DFT results

Task: estimate the DFT-r2SCAN result for Mg2HfZr2 [I4/mmm].
Answer: Hf 5d orbital occupancy per atom 3.0, occupied Hf 5d band centre relative to EF -1.56 eV, Zr 4d orbital occupancy per atom 3.3 and occupied Zr 4d band centre relative to EF -1.39 eV

Task: estimate the DFT-r2SCAN result for Pd₆S [P3̄1c].
Answer: Pd 4d orbital occupancy per atom 9.3, occupied Pd 4d band centre relative to EF -2.61 eV, S 3p orbital occupancy per atom 4.0 and occupied S 3p band centre relative to EF -6.79 eV

Task: estimate the DFT-r2SCAN result for Sc₃SbS [C2/c].
Answer: S 3p orbital occupancy per atom 4.7 and occupied S 3p band centre relative to EF -5.51 eV

Q: What does DFT-r2SCAN give for Sr3Rh2Ga4 [C2/m]?
A: The Rh 4d orbital occupancy per atom is 8.5, the occupied Rh 4d band centre relative to EF is -2.26 eV, the Ga 4s orbital occupancy per atom is 1.4, the occupied Ga 4s band centre relative to EF is -6.14 eV, the Ga 4p orbital occupancy per atom is 2.4 and the occupied Ga 4p band centre relative to EF is -1.92 eV.

Q: What does r²SCAN+rVV10 give for Ta2PdTe5 [Cmcm]?
A: The Pd 4d orbital occupancy per atom is 9.2, the occupied Pd 4d band centre relative to EF is -3.78 eV, the Ta 5d orbital occupancy per atom is 4.0, the occupied Ta 5d band centre relative to EF is -2.97 eV, the Te 5s orbital occupancy per atom is 1.8 and the occupied Te 5s band centre relative to EF is -11.58 eV.

Task: estimate the DFT-r2SCAN result for CdIr₂S₄ [Fd3̄m].
Answer: Cd 4d orbital occupancy per atom 10, band center ε_4d − E_VBM of occupied Cd states -8.65 eV, Ir 5d orbital occupancy per atom 7.6, band center ε_5d − E_VBM of occupied Ir states -2.58 eV, S 3p orbital occupancy per atom 4.6 and band center ε_3p − E_VBM of occupied S states -4.02 eV

Q: What does DFT-r2SCAN give for Zr₄NS [I4₁md]?
A: The Zr 4d orbital occupancy per atom is 2.9, the occupied Zr 4d band centre relative to EF is -2.27 eV, the N 2p orbital occupancy per atom is 4.1, the occupied N 2p band centre relative to EF is -5.03 eV, the S 3p orbital occupancy per atom is 4.3 and the occupied S 3p band centre relative to EF is -6.27 eV.

Q: What does DFT-r2SCAN give for V₆SnAs [Pm3̄]?
A: The As 4s orbital occupancy per atom is 1.5, the occupied As 4s band centre relative to EF is -12.32 eV, the As 4p orbital occupancy per atom is 3.8 and the occupied As 4p band centre relative to EF is -4.63 eV.

Q: What does DFT-r2SCAN give for Ti₂Co₅SiB₂ [P4/mbm]?
A: The Ti 3d orbital occupancy per atom is 2.9, the occupied Ti 3d band centre relative to EF is -2.61 eV, the Co 3d orbital occupancy per atom is 7.9, the occupied Co 3d band centre relative to EF is -2.59 eV, the Si 3p orbital occupancy per atom is 3.0 and the occupied Si 3p band centre relative to EF is -4.81 eV.

Q: What does DFT-r2SCAN give for KZn₄As₂P [P4/mmm]?
A: The As 4p orbital occupancy per atom is 4.6, the band center ε_4p − E_VBM of occupied As states is -2.46 eV, the P 3p orbital occupancy per atom is 4.8 and the band center ε_3p − E_VBM of occupied P states is -3.66 eV.

Task: estimate the DFT-r2SCAN result for Zr₂NiGeSi [C2/m].
Answer: Ge 4p orbital occupancy per atom 3.1, occupied Ge 4p band centre relative to EF -3.70 eV, Si 3p orbital occupancy per atom 3.0 and occupied Si 3p band centre relative to EF -3.36 eV

Q: What does r²SCAN+U give for Ti₂TaO₆ [P4₂nm]?
A: The Ti 3d orbital occupancy per atom is 1.9, the band center ε_3d − E_VBM of occupied Ti states is -4.65 eV, the Ta 5d orbital occupancy per atom is 2.3, the band center ε_5d − E_VBM of occupied Ta states is -6.33 eV, the O 2p orbital occupancy per atom is 4.9 and the band center ε_2p − E_VBM of occupied O states is -4.94 eV.

Q: What does DFT-r2SCAN give for Ta₆Fe₅Co [Immm]?
A: The Ta 5d orbital occupancy per atom is 4.0, the occupied Ta 5d band centre relative to EF is -2.83 eV, the Fe 3d orbital occupancy per atom is 6.8, the occupied Fe 3d band centre relative to EF is -2.21 eV, the Co 3d orbital occupancy per atom is 7.7 and the occupied Co 3d band centre relative to EF is -2.88 eV.

Q: What does DFT-r2SCAN give for Y₄Sc₃S₈ [C2/m]?
A: The Y 4d orbital occupancy per atom is 2.1, the Sc 3d orbital occupancy per atom is 1.8, the occupied Sc 3d band centre relative to EF is -3.41 eV, the S 3p orbital occupancy per atom is 4.7 and the occupied S 3p band centre relative to EF is -5.04 eV.

Q: What does r²SCAN+U give for NaBaUO₄ [I4mm]?
A: The O 2p orbital occupancy per atom is 4.8 and the band center ε_2p − E_VBM of occupied O states is -2.96 eV.

Task: estimate the DFT-r2SCAN result for Y2HfPt3Si4 [P-4m2].
Answer: Si 3p orbital occupancy per atom 3.0 and occupied Si 3p band centre relative to EF -3.85 eV

Q: What does DFT-r2SCAN give for Ni₂PdPt₂ [C2/m]?
A: The Ni 3d orbital occupancy per atom is 8.7, the occupied Ni 3d band centre relative to EF is -2.08 eV, the Pd 4d orbital occupancy per atom is 9.3, the occupied Pd 4d band centre relative to EF is -3.23 eV, the Pt 5d orbital occupancy per atom is 9.0 and the occupied Pt 5d band centre relative to EF is -3.52 eV.

Q: What does DFT-r2SCAN give for NaSrLaF₆ [P3]?
A: The La 5d orbital occupancy per atom is 0.9, the band center ε_5d − E_VBM of occupied La states is -1.78 eV, the La 4f orbital occupancy per atom is 0.2, the band center ε_4f − E_VBM of occupied La states is -1.07 eV, the F 2p orbital occupancy per atom is 5.7 and the band center ε_2p − E_VBM of occupied F states is -0.97 eV.

Q: What does r²SCAN+rVV10 give for As₂OS₂ [P1̄]?
A: The As 4s orbital occupancy per atom is 1.7, the band center ε_4s − E_VBM of occupied As states is -9.34 eV, the As 4p orbital occupancy per atom is 2.1, the band center ε_4p − E_VBM of occupied As states is -3.75 eV, the O 2p orbital occupancy per atom is 4.8 and the band center ε_2p − E_VBM of occupied O states is -4.17 eV.

Q: What does r²SCAN+U+rVV10 give for V₃SBr₆Cl [Cm]?
A: The V 3d orbital occupancy per atom is 3.5, the band center ε_3d − E_VBM of occupied V states is -1.89 eV, the S 3p orbital occupancy per atom is 4.6, the band center ε_3p − E_VBM of occupied S states is -2.26 eV, the Br 4p orbital occupancy per atom is 5.4 and the band center ε_4p − E_VBM of occupied Br states is -2.48 eV.

Task: estimate the DFT-r2SCAN result for Ti₈Sn₂C₃N₃ [P3̄m1].
Answer: Ti 3d orbital occupancy per atom 2.7, occupied Ti 3d band centre relative to EF -3.19 eV, Sn 5s orbital occupancy per atom 1.4, occupied Sn 5s band centre relative to EF -8.10 eV, Sn 5p orbital occupancy per atom 2.8 and occupied Sn 5p band centre relative to EF -4.06 eV

Task: estimate the r²SCAN+rVV10 result for COSCl₂ [P2₁/c].
Answer: C 2p orbital occupancy per atom 1.8, band center ε_2p − E_VBM of occupied C states -5.78 eV, O 2p orbital occupancy per atom 4.5, band center ε_2p − E_VBM of occupied O states -4.05 eV, S 3p orbital occupancy per atom 3.5 and band center ε_3p − E_VBM of occupied S states -3.03 eV

Q: What does r²SCAN+rVV10 give for Ag₂CdIBr₃ [P1]?
A: The Ag 4d orbital occupancy per atom is 9.9, the band center ε_4d − E_VBM of occupied Ag states is -2.29 eV, the Cd 4d orbital occupancy per atom is 10, the band center ε_4d − E_VBM of occupied Cd states is -7.98 eV, the I 5p orbital occupancy per atom is 5.5 and the band center ε_5p − E_VBM of occupied I states is -1.94 eV.

Task: estimate the r²SCAN+rVV10 result for C₂₂H₁₃IO₂ [P1̄].
Answer: C 2p orbital occupancy per atom 2.7, band center ε_2p − E_VBM of occupied C states -4.90 eV, H 1s orbital occupancy per atom 0.7, band center ε_1s − E_VBM of occupied H states -5.87 eV, O 2p orbital occupancy per atom 4.4 and band center ε_2p − E_VBM of occupied O states -4.33 eV